Simulation summary

With r²SCAN+rVV10, we obtain for a Ni cluster of 6 atoms on the Si(111) surface, each top Si site bearing a single CH3 (remark: this method missed its lab check; reactions weren't searched for, so a lower one may exist) a relative energy of the surface-bond-cleaving geometry versus the lowest-lying intact geometry of -1.45 eV.
With r²SCAN+rVV10, we obtain for a 4-atom Pt cluster on TiN(111) capped by 1 ML NH occupying the N sites of the following layer (remark: an idealized termination; this method missed its lab check; reactions weren't searched for, so a lower one may exist) a relative energy of the surface-bond-cleaving geometry versus the lowest-lying intact geometry of -1.04 eV.
Calculations on 4-atom Rh nucleus on a substrate-free MoS2 monolayer with one S vacancy for every 16 top S sites with r²SCAN+rVV10 (remark: this method missed its lab check; reactions weren't searched for, so a lower one may exist) yield a relative energy of the surface-bond-cleaving geometry versus the lowest-lying intact geometry of -0.92 eV.
Calculations on a 5-atom Ta cluster on α-cristobalite SiO2(101) with 4.9 F per nm² with r²SCAN+rVV10 (remark: this method missed its lab check; reactions weren't searched for, so a lower one may exist) yield a relative energy of the surface-bond-cleaving geometry versus the lowest-lying intact geometry of -2.08 eV.
Calculations on a 5-atom Ta cluster on hydroxylated α-Al2O3(0001), with 15.3 bridging OH per nm² with r²SCAN+rVV10 (remark: this method missed its lab check; reactions weren't searched for, so a lower one may exist) yield a relative energy of the surface-bond-cleaving geometry versus the lowest-lying intact geometry of -2.10 eV.
Calculations on the clean InP(110) surface with an adsorbed Al_4 cluster with r²SCAN+rVV10 (remark: this method missed its lab check; reactions weren't searched for, so a lower one may exist) yield a relative energy of the surface-bond-cleaving geometry versus the lowest-lying intact geometry of -0.66 eV.
With r²SCAN+rVV10, we obtain for the clean GaN(10-10) surface with an adsorbed Ta_2 cluster (remark: this method missed its lab check; reactions weren't searched for, so a lower one may exist) a relative energy of the surface-bond-cleaving geometry versus the lowest-lying intact geometry of -0.62 eV.
Calculations on 2-atom W cluster on clean W2N(001) in the tetragonal β-Mo2N structure type with PBEsol (remark: the surface is metastable, as it has a lower form; the same calculation in r2SCAN+rVV10 missed its lab check; reactions weren't searched for, so a lower one may exist) yield a relative energy of the surface-bond-cleaving geometry versus the lowest-lying intact geometry of -2.66 eV.
Calculations on Ru_3/1T-PtSe2 (monolayer) with r²SCAN+rVV10 (remark: this method missed its lab check; reactions weren't searched for, so a lower one may exist) yield a relative energy of the surface-bond-cleaving geometry versus the lowest-lying intact geometry of -3.39 eV.
Calculations on a 3-atom Mo cluster on bare Si0.5Ge0.5(100), with buckled dimers (p(2×2)) with r²SCAN+rVV10 (remark: this method missed its lab check; reactions weren't searched for, so a lower one may exist) yield a relative energy of the surface-bond-cleaving geometry versus the lowest-lying intact geometry of -0.34 eV.
With r²SCAN+rVV10, we obtain for a 3-atom Ir cluster on bare wurtzite ZnO(10-10) (remark: this method missed its lab check; reactions weren't searched for, so a lower one may exist) a relative energy of the surface-bond-cleaving geometry versus the lowest-lying intact geometry of -1.25 eV.
Calculations on cobalt cluster (n = 4) on a monolayer WSe2 support with r²SCAN+rVV10 (remark: this method missed its lab check; reactions weren't searched for, so a lower one may exist) yield a relative energy of the surface-bond-cleaving geometry versus the lowest-lying intact geometry of -2.32 eV.
With r²SCAN+rVV10, we obtain for a 2-atom Mo cluster on Ru(0001), with a quarter layer of O in hcp hollows (2×2) (remark: the slab's magnetism may be an artefact; this method missed its lab check; reactions weren't searched for, so a lower one may exist) a relative energy of the surface-bond-cleaving geometry versus the lowest-lying intact geometry of -3.58 eV.